First-principles data

r2SCAN+rVV10 predicts that SnO2(110) [P42/mnm] covered by Pd(111) [Fm-3m], coincidence cell 3 has a minimum interfacial distance of 1.98 Å and an interfacial dipole energy of -1.13 eV.
r2SCAN+rVV10 predicts that SnGa2MgN4 (I-42m, #121) has an average volume per atom of 12 Å³/atom.
r2SCAN+rVV10 gives CsHgF3(100) [Pm-3m] covered by AgAlTe2(101) [I-42d], coincidence cell 2 a W_sep of 1.48 J m-2, a minimum interfacial distance of 1.66 Å and an interfacial dipole energy of 0.568 eV.
r2SCAN+rVV10 gives Ba2TiO4(010) [P21/c] covered by NbSe2(0001) [P63/mmc] (remark: this method failed a lab check: work of separation) a W_sep of 0.338 J m-2.
r2SCAN+rVV10 with HSE06 band edges gives Fm-3m Rh(110) on Fm-3m CaF2(110) (remark: this method failed a lab check: a barrier's change between two metals on one substrate) an n-type SBH of 3.61 eV and a p-type SBH of 5.88 eV.
r2SCAN+rVV10 with HSE06 band edges gives the Li3NbO4(100) [I-43m]/BaSnO3(100) [Pm-3m] heterojunction a valence-band edge of Li3NbO4 above that of BaSnO3 of -0.501 eV and a conduction-band edge of Li3NbO4 above that of BaSnO3 of 2.40 eV.
r2SCAN+rVV10 predicts that Im-3m Na(110) on C2/c Cu6Sn5(100) has a W_sep of 1.21 J m-2, a minimum interfacial distance of 2.76 Å and a contact potential V_c of -1.67 eV.
r2SCAN+rVV10 with HSE06 band edges predicts that the CaCd2As2(10-11) [P-3m1]/PbS(100) [Fm-3m] heterojunction has a valence-band edge of CaCd2As2 above that of PbS of 0.447 eV and a conduction-band edge of CaCd2As2 above that of PbS of 0.909 eV.
r2SCAN+rVV10 predicts that LiTaO3(11-20) [R3c] covered by TiN(100) [Fm-3m] (remark: this method failed a lab check: work of separation) has a W_sep of 1.75 J m-2.
r2SCAN+rVV10 with HSE06 band edges predicts that Os(0001) [P63/mmc] on a MgAl2O4(111) [Fd-3m] substrate, coincidence cell 2 (remark: this method failed a lab check: a barrier's change between two metals on one substrate) has an n-type SBH of 2.61 eV and a p-type SBH of 4.66 eV.
r2SCAN predicts that the a-SiO2–Cu3Cd interface (remark: a learned potential made the glass) has an effective work function of the metal on the dielectric of 3.79 eV, a work function of the separated electrode of 4.08 eV and an ideal work of separation with unrelaxed surfaces of 0.199 J m-2.
r2SCAN+rVV10 with HSE06 band edges gives a bilayer with W0.25Mo0.75S2 on top of MoSi2N4 a conduction-band edge of W0.25Mo0.75S2 above that of MoSi2N4 of -0.511 eV.